According to DFT (PBEsol), Pd3Co3Si2 in Pmmm has a net moment of 0.40 μB per atom.
According to PBE+D3(BJ), monoclinic InTaCl8 in No. 3 (-0.75% (010) biaxial strain) has a volume of 27.6 Å³ per atom.